Computed values

## isolated neutral Cu–Cu atom pair, lowest electronic state found, classical scattering by the repulsive part of the potential, Cu striking Cu at rest, by laboratory energy
scalar-relativistic r²SCAN results
remark: not checked against measurements
nuclear stopping cross section at 200 eV: 345 eV Å²
nuclear stopping cross section at 600 eV: 650 eV Å²
nuclear stopping cross section at 2000 eV: 1140 eV Å²
nuclear stopping cross section at 6000 eV: 1770 eV Å²

## Y–Au pair (neutral atoms, isolated), stationary Y atom bombarded by Au at the stated lab energy, classical treatment, repulsive wall only, lowest state found
scalar-relativistic r²SCAN results
remark: not checked against measurements
nuclear stopping cross section at 322 eV: 708 eV Å²
nuclear stopping cross section at 965 eV: 1400 eV Å²
nuclear stopping cross section at 3215 eV: 2730 eV Å²
nuclear stopping cross section at 9646 eV: 4520 eV Å²

## Na–In pair (neutral atoms, isolated), stationary Na atom bombarded by In at the stated lab energy, classical treatment, repulsive wall only, lowest state found
scalar-relativistic r²SCAN results
remark: not checked against measurements
nuclear stopping cross section at 599 eV: 598 eV Å²
nuclear stopping cross section at 1798 eV: 1070 eV Å²
nuclear stopping cross section at 5994 eV: 1740 eV Å²
nuclear stopping cross section at 17983 eV: 2480 eV Å²

## an isolated pair of neutral C and Au atoms, lowest electronic state found, classical scattering by the repulsive part of the potential, C striking Au at rest, by laboratory energy
scalar-relativistic r²SCAN results
remark: not checked against measurements
nuclear stopping cross section at 106 eV: 30.9 eV Å²
nuclear stopping cross section at 318 eV: 56.9 eV Å²
nuclear stopping cross section at 1061 eV: 96.6 eV Å²
nuclear stopping cross section at 3183 eV: 135 eV Å²

## Ar–Hf pair (neutral atoms, isolated), stationary Ar atom bombarded by Hf at the stated lab energy, classical treatment, repulsive wall only, lowest state found
scalar-relativistic r²SCAN results
remark: not checked against measurements
nuclear stopping cross section at 547 eV: 704 eV Å²
nuclear stopping cross section at 1640 eV: 1270 eV Å²
nuclear stopping cross section at 5468 eV: 2250 eV Å²
nuclear stopping cross section at 16404 eV: 3490 eV Å²

## Ar–Sr pair (neutral atoms, isolated), stationary Ar atom bombarded by Sr at the stated lab energy, classical treatment, repulsive wall only, lowest state found
scalar-relativistic r²SCAN results
remark: not checked against measurements
nuclear stopping cross section at 319 eV: 619 eV Å²
nuclear stopping cross section at 958 eV: 1050 eV Å²
nuclear stopping cross section at 3193 eV: 1660 eV Å²
nuclear stopping cross section at 9580 eV: 2380 eV Å²

## H–W pair (neutral atoms, isolated), stationary W atom bombarded by H at the stated lab energy, classical treatment, repulsive wall only, lowest state found
scalar-relativistic r²SCAN results
remark: not checked against measurements
nuclear stopping cross section at 101 eV: 1.30 eV Å²
nuclear stopping cross section at 302 eV: 1.90 eV Å²
nuclear stopping cross section at 1005 eV: 2.46 eV Å²
nuclear stopping cross section at 3016 eV: 2.73 eV Å²

## an isolated pair of neutral Ca and Au atoms, lowest electronic state found, classical scattering by the repulsive part of the potential, Ca striking Au at rest, by laboratory energy
scalar-relativistic r²SCAN results
remark: not checked against measurements
nuclear stopping cross section at 120 eV: 148 eV Å²
nuclear stopping cross section at 361 eV: 281 eV Å²
nuclear stopping cross section at 1203 eV: 522 eV Å²
nuclear stopping cross section at 3610 eV: 824 eV Å²

## Mg–Xe pair (neutral atoms, isolated), stationary Xe atom bombarded by Mg at the stated lab energy, classical treatment, repulsive wall only, lowest state found
scalar-relativistic r²SCAN results
remark: not checked against measurements
nuclear stopping cross section at 119 eV: 132 eV Å²
nuclear stopping cross section at 356 eV: 223 eV Å²
nuclear stopping cross section at 1185 eV: 372 eV Å²
nuclear stopping cross section at 3555 eV: 520 eV Å²

## Rb–Sb pair (neutral atoms, isolated), stationary Rb atom bombarded by Sb at the stated lab energy, classical treatment, repulsive wall only, lowest state found
scalar-relativistic r²SCAN results
remark: not checked against measurements
nuclear stopping cross section at 242 eV: 643 eV Å²
nuclear stopping cross section at 727 eV: 1180 eV Å²
nuclear stopping cross section at 2425 eV: 2160 eV Å²
nuclear stopping cross section at 7274 eV: 3390 eV Å²

## an isolated pair of neutral Cu and Ru atoms, lowest electronic state found, classical scattering by the repulsive part of the potential, Ru striking Cu at rest, by laboratory energy
scalar-relativistic r²SCAN results
remark: not checked against measurements
nuclear stopping cross section at 259 eV: 480 eV Å²
nuclear stopping cross section at 777 eV: 916 eV Å²
nuclear stopping cross section at 2591 eV: 1710 eV Å²
nuclear stopping cross section at 7772 eV: 2820 eV Å²

## an isolated pair of neutral Ni and Cu atoms, lowest electronic state found, classical scattering by the repulsive part of the potential, Cu striking Ni at rest, by laboratory energy
scalar-relativistic r²SCAN results
remark: not checked against measurements
nuclear stopping cross section at 208 eV: 348 eV Å²
nuclear stopping cross section at 625 eV: 657 eV Å²
nuclear stopping cross section at 2083 eV: 1150 eV Å²
nuclear stopping cross section at 6248 eV: 1810 eV Å²

## Lu–Ir pair (neutral atoms, isolated), stationary Ir atom bombarded by Lu at the stated lab energy, classical treatment, repulsive wall only, lowest state found
scalar-relativistic r²SCAN results
remark: not checked against measurements
nuclear stopping cross section at 191 eV: 475 eV Å²
nuclear stopping cross section at 573 eV: 984 eV Å²
nuclear stopping cross section at 1910 eV: 2020 eV Å²
nuclear stopping cross section at 5731 eV: 3610 eV Å²

## an isolated pair of neutral Na and Te atoms, lowest electronic state found, classical scattering by the repulsive part of the potential, Na striking Te at rest, by laboratory energy
scalar-relativistic r²SCAN results
remark: not checked against measurements
nuclear stopping cross section at 118 eV: 111 eV Å²
nuclear stopping cross section at 354 eV: 202 eV Å²
nuclear stopping cross section at 1180 eV: 334 eV Å²

## an isolated pair of neutral Zr and Ba atoms, lowest electronic state found, classical scattering by the repulsive part of the potential, Ba striking Zr at rest, by laboratory energy
scalar-relativistic r²SCAN results
remark: not checked against measurements
nuclear stopping cross section at 251 eV: 691 eV Å²
nuclear stopping cross section at 752 eV: 1300 eV Å²
nuclear stopping cross section at 2505 eV: 2330 eV Å²
nuclear stopping cross section at 7516 eV: 3740 eV Å²

## Si–I pair (neutral atoms, isolated), stationary Si atom bombarded by I at the stated lab energy, classical treatment, repulsive wall only, lowest state found
scalar-relativistic r²SCAN results
remark: not checked against measurements
nuclear stopping cross section at 552 eV: 718 eV Å²
nuclear stopping cross section at 1656 eV: 1240 eV Å²
nuclear stopping cross section at 5519 eV: 2090 eV Å²
nuclear stopping cross section at 16556 eV: 2960 eV Å²

## Cd–Hf pair (neutral atoms, isolated), stationary Cd atom bombarded by Hf at the stated lab energy, classical treatment, repulsive wall only, lowest state found
scalar-relativistic r²SCAN results
remark: not checked against measurements
nuclear stopping cross section at 259 eV: 646 eV Å²
nuclear stopping cross section at 776 eV: 1250 eV Å²
nuclear stopping cross section at 2588 eV: 2430 eV Å²
nuclear stopping cross section at 7763 eV: 4120 eV Å²

## Zr–In pair (neutral atoms, isolated), stationary In atom bombarded by Zr at the stated lab energy, classical treatment, repulsive wall only, lowest state found
scalar-relativistic r²SCAN results
remark: not checked against measurements
nuclear stopping cross section at 179 eV: 465 eV Å²
nuclear stopping cross section at 538 eV: 865 eV Å²
nuclear stopping cross section at 1795 eV: 1620 eV Å²
nuclear stopping cross section at 5384 eV: 2610 eV Å²

## Ne–Ni pair (neutral atoms, isolated), stationary Ni atom bombarded by Ne at the stated lab energy, classical treatment, repulsive wall only, lowest state found
scalar-relativistic r²SCAN results
remark: not checked against measurements
nuclear stopping cross section at 134 eV: 128 eV Å²
nuclear stopping cross section at 403 eV: 218 eV Å²
nuclear stopping cross section at 1344 eV: 347 eV Å²
nuclear stopping cross section at 4031 eV: 484 eV Å²

## an isolated pair of neutral Cs and Tl atoms, lowest electronic state found, classical scattering by the repulsive part of the potential, Tl striking Cs at rest, by laboratory energy
scalar-relativistic r²SCAN results
remark: not checked against measurements
nuclear stopping cross section at 254 eV: 768 eV Å²
nuclear stopping cross section at 761 eV: 1480 eV Å²
nuclear stopping cross section at 2538 eV: 2870 eV Å²
nuclear stopping cross section at 7613 eV: 4780 eV Å²

## C–Cd pair (neutral atoms, isolated), stationary C atom bombarded by Cd at the stated lab energy, classical treatment, repulsive wall only, lowest state found
scalar-relativistic r²SCAN results
remark: not checked against measurements
nuclear stopping cross section at 1036 eV: 469 eV Å²
nuclear stopping cross section at 3108 eV: 815 eV Å²
nuclear stopping cross section at 10359 eV: 1330 eV Å²
nuclear stopping cross section at 31078 eV: 1740 eV Å²

## an isolated pair of neutral I and Hf atoms, lowest electronic state found, classical scattering by the repulsive part of the potential, Hf striking I at rest, by laboratory energy
scalar-relativistic r²SCAN results
remark: not checked against measurements
nuclear stopping cross section at 241 eV: 684 eV Å²
nuclear stopping cross section at 722 eV: 1300 eV Å²
nuclear stopping cross section at 2406 eV: 2440 eV Å²
nuclear stopping cross section at 7219 eV: 4120 eV Å²

## an isolated pair of neutral Cu and Rb atoms, lowest electronic state found, classical scattering by the repulsive part of the potential, Cu striking Rb at rest, by laboratory energy
scalar-relativistic r²SCAN results
remark: not checked against measurements
nuclear stopping cross section at 174 eV: 326 eV Å²
nuclear stopping cross section at 523 eV: 613 eV Å²
nuclear stopping cross section at 1744 eV: 1160 eV Å²
nuclear stopping cross section at 5231 eV: 1800 eV Å²

## Se–Bi pair (neutral atoms, isolated), stationary Se atom bombarded by Bi at the stated lab energy, classical treatment, repulsive wall only, lowest state found
scalar-relativistic r²SCAN results
remark: not checked against measurements
nuclear stopping cross section at 365 eV: 771 eV Å²
nuclear stopping cross section at 1094 eV: 1480 eV Å²
nuclear stopping cross section at 3646 eV: 2820 eV Å²
nuclear stopping cross section at 10939 eV: 4610 eV Å²